Computed values

rhombohedral Sb2Te3, P_Te defect (6-fold site), 1 out of 21 by PBE+D3(BJ) -> a-axis lattice constant 4.237 Å, lattice constant c 29.96 Å, ⟨d_NN⟩ (dopant site, 6-fold coordination) 2.892 Å, atomic volume change ΔΩ/Ω_0 -2.308 %
LuOF in R-3m, (0001) surface, 6.2 Å film by HSE06@PBE -> VBM depth below vacuum 7.8 eV
(11-20)-oriented Al5PAs4 surface in R3m, no. 160, t_film = 4.0 Å by PBE+D3 -> calculated E_g^dir 2.176 eV
BiInAg9Au in Amm2, no. 38 by PBE (remark: doubtful: it includes the strain energy of another functional's geometry) -> formation enthalpy 0.0 eV/atom
Mg2GeSiO6 in R3, no. 146, Ge_Si⁰ defect, 40 atoms/cell by PBE -> average nearest-neighbor outward relaxation at the defect site 0.087 Å, greatest distance moved by any host atom 0.105 Å
(110)-oriented zincblende InSb surface, t_film = 13.8 Å by LDA -> VBM depth below vacuum 4.6 eV; vs expt.: ionisation energy 4.77 eV (single crystal, (110) face, 300 K, p-type, 5e14 cm-3, photoelectric emission)
(11-20)-oriented WSiC2 surface in R3m, no. 160, t_film = 6.2 Å by PBEsol -> EA 4.7 eV
FeBiO2S in P4mm, no. 99, Bi_Fe⁰ defect, 30 atoms/cell by r²SCAN -> net spin magnetisation per cell 5 Bohr magnetons, largest local spin magnetic moment μ_spin 3.640 Bohr magnetons
(110)-oriented L10 GaMn surface, t_film = 7.7 Å by r²SCAN -> total magnetic moment per atom 1.7 μB/atom
orthorhombic Ti2La2O7 in Cmc21, no. 36, As_O defect (site 5 of 7), 7.14% As-doped by vdW-DF -> calculated largest eigenvalue gap in the neighborhood of the Fermi level 0.333 eV, calculated ε(lowest unoccupied) − ε(highest occupied) 0.000 eV; vs expt.: undoped Ti2La2O7 (P21): optical gap 4.0 eV
monoclinic AlGaO3 in C2/m, (100) surface, 5.2 Å film by revPBE (remark: doubtful: it includes the strain energy of another functional's geometry) -> E_surf 0.6 J m⁻²
(100)-oriented HgNa2O2 surface in I4/mmm, no. 139, t_film = 3.5 Å by PBE -> EA 1.5 eV
Al2AsBi in R3m, no. 160 by PBEsol -> calculated VBM–CBM gap 0.0 eV
AlGaCu2O4 in P-3m1, no. 164, V_Al⁰ defect, 32 atoms/cell by PBEsol -> average nearest-neighbor outward relaxation at the defect site 0.156 Å, greatest distance moved by any host atom 0.159 Å
(10-10)-oriented AlInCu2O4 surface in P-3m1, no. 164, t_film = 13.3 Å by r²SCAN -> calculated VBM–CBM gap 0.6 eV
W4GeSi7 in Amm2, no. 38, Ge_W⁰ defect (next to 10 Si), 24 atoms/cell by PBE -> average DOS within approximately ±0.4 eV of the Fermi level 0.292 states/eV per atom
Cr2Nb2CN in P4mm, no. 99 by r²SCAN -> atomic volume 11 Å³ per atom
ZrTiO4 in P2/c, (001) surface, 5.2 Å film by PBE -> VBM depth below vacuum 6.3 eV
Ti2CSn MAX phase, Ti_i⁰ defect, 32 atoms/cell by r2SCAN+rVV10 -> average DOS within approximately ±0.4 eV of the Fermi level 0.503 states/eV per atom
Mo3NbS8 in P-6m2, no. 187, V_S⁰ defect (site 1 of 4), 36 atoms/cell by PBE+D3(BJ) -> average DOS within approximately ±0.4 eV of the Fermi level 0.235 states/eV per atom
SnZn4SiO8 in F-43m, no. 216, P_O defect (1-fold site), 1 out of 32 by r²SCAN -> a-axis lattice constant 8.484 Å, mean shortest interatomic distance from the doping site 2.186 Å, atomic volume change ΔΩ/Ω_0 2.627 %
Ga2NP in P3m1, no. 156, V_Ga⁰ defect (next to 4 N), 32 atoms/cell by LDA (remark: doubtful: the moment doesn't fit the electron count, so bands are partly filled on this k-mesh) -> net spin magnetisation per cell 1.749 Bohr magnetons, largest local spin magnetic moment μ_spin 0.178 Bohr magnetons
ilmenite NbLiO3, Mg_Li defect, 1 out of 8 by PET-OMat-S (machine-learned potential) -> ΔE_sub -1.2 eV
(100)-oriented VScSi2 surface in Pmn21, no. 31, t_film = 7.2 Å by optB88-vdW -> calculated VBM–CBM gap 0.0 eV
α-GeTe by PBEsol -> calculated E_g^dir 0.494 eV
WMoTe4 in Pmma by LDA (VWN) -> calculated E_g^dir 0.802 eV
(100)-oriented Co2TaTiSi2 surface in Pmn21, no. 31, t_film = 7.3 Å by rSCAN -> average DOS within approximately ±0.2 eV of the Fermi level 0.987 states/eV per atom
Co2ZrSi2 in I4/mmm, neutral Co vacancy, 25-atom cell, from the pure elements by PET-OMat-S (machine-learned potential) -> E_f 1.3 eV
AuCsSe in Cmcm, no. 63, Cs_Au⁰ defect, 24 atoms/cell by HSE06@PBE -> calculated largest eigenvalue gap in the neighborhood of the Fermi level 2.550 eV, calculated ε(lowest unoccupied) − ε(highest occupied) 2.550 eV
WCr2Si6 in C222 by PBEsol -> compression modulus 217 GPa
(100)-oriented SnMg2O4 surface in Pbam, no. 55, t_film = 5.2 Å by SevenNet-0 (machine-learned potential) -> E_surf 1.4 J m⁻²
GaIn2PAs2 in Imm2, no. 44 by MACE-MPA-0 (machine-learned potential) (remark: without LO-TO splitting) -> highest Γ-point phonon frequency 307 cm-1